| crystal | symmetry | theory | Fermi-level density of states g(E_F) in the presence of SOC [per eV per atom] |
|---|---|---|---|
| monoclinic UAgNa2Se4 | P2/m | r²SCAN+rVV10 | 0.42 |
| orthorhombic In8Ir2Sr | Pbam | r²SCAN | 0.19 |
| trigonal Yb3H8 | P-31m | r²SCAN | 1.06 |
| orthorhombic Ga9Ir2Mg3 | Immm | r²SCAN | 0.24 |